Calculated properties

Within r²SCAN+rVV10, a SnSSe monolayer (S-Sn-Se from the bottom) on SnSe2, the upper layer displaced by 5/6 of the long diagonal of the cell relative to AbC CbA stacking (sites lettered from the bottom, anions in capitals, strained to a common lattice, AbC AcB is at 1/3) (remark: not checked against measurements) is found to have a stacking energy with respect to AbC AcB of 54.31 meV per unit cell, an interlayer distance between facing atomic planes of 3.526 Å and a potential step (top vacuum minus bottom vacuum) of 284.8 mV.
The reaction O-InMe2* + H2O2 → O-InMe(OMe)* + H2O (oxidant's insertion; following O-H* + InMe3 → O-InMe2* + CH4; the grafted In is bonded to one O and one OH of the surface) on α-cristobalite SiO2(101) with 4.9 single silanols per nm² (1.63 nm² cell) was studied in HSE06-D3(BJ)//r²SCAN+rVV10 (remark: not checked against measurements), where its adsorption energy prior to reaction (negative values indicate binding) equals -0.82 eV and its reaction energy at the best site found, after byproduct desorption and relative to the separated reactants equals -3.33 eV.
The band of the bend of OH bonded to Si (mixed with the Si-O stretch of OH bonded to Si; motion of the slab's own bonds; one mode per cell) at the reacting site after the step O-H* + O-MoO2Cl* → (O)2MoO2* + HCl (earlier: MoO2Cl2 binds at O-H and loses Cl as HCl) on Si(100)-(2×1), with one OH and one H on each dimer, and every OH on the same side of the row (1.2 nm² cell) was studied in PBEsol (remark: the product may have lower forms), where its harm. freq. equals 860 cm-1.
Within r²SCAN+rVV10, RuCp2 adsorbed on AlN(0001), with OH on three in four of the top Al atoms and H2O on the rest (coverage 1.00 per nm², intact) (remark: the slab has an unscreened polarization field; the surface is metastable, as it has a lower form; a bond of the surface opens) is found to have an adsorbate net charge from Bader analysis of 0.00 e and a vacuum-level change caused by the adsorbate of 0.00 eV.
Within HSE06, the point defect Ag_Hf in baddeleyite-type HfO2 (remark: less sure for a partly filled d or f shell; the host's gap may be too narrow) is found to have a (+/-) CTL above the VBM of 1.29 eV and a (+/-) CTL below the CBM of 4.43 eV.
The Ca_Ga–Ca_Ga center in GaN (in its lowest form at each charge) was studied in r²SCAN (remark: the pair may not be bound; not checked against measurements), where its lowest eigenvalue of the elastic dipole tensor in charge state -2, with the Fermi level at the VBM (positive for lattice expansion) equals 24.1 eV, its elastic dipole tensor, middle principal component, q = -2, E_F at VBM, positive if the defect expands the lattice equals 29.0 eV and its largest principal value of the elastic dipole tensor in charge state -2 with the Fermi level at the VBM (positive for lattice expansion) equals 29.2 eV.
An O atom (bonded to 2 Ga and 1 Zn; 2.79 Å from the defect) at an O vacancy holding two H (charge 0; as two H on metals; the missing O was bonded to 1 In and 3 Zn; nearest metals Zn at 1.8 Å, In at 1.9 Å, Zn at 2.0 Å, Zn at 3.2 Å and Zn at 3.2 Å) in low-density a-InGaZnO4 model with ρ = 4.75 g·cm⁻³ was studied in r²SCAN (remark: such values missed their lab check; a learned potential made the glass; includes a lasting rearrangement of the glass), where its C_Q (e²qQ/h) of ¹⁷O equals 5.77 MHz and its EFG tensor asymmetry equals 0.12.
Within LAK on r²SCAN geometries, F-43m CdTe containing 9.0×10²⁰ cm⁻³ of Cu_Cd defects (6.25% of Cd sites) (periodic array of neutral dopants, at the undoped r2SCAN+rVV10 lattice, no spin-orbit coupling) (remark: the same calculation in HSE06 missed its lab check) is found to have a calculated doping-induced change in the separation of the host-like conduction and valence band edges of -0.163 eV.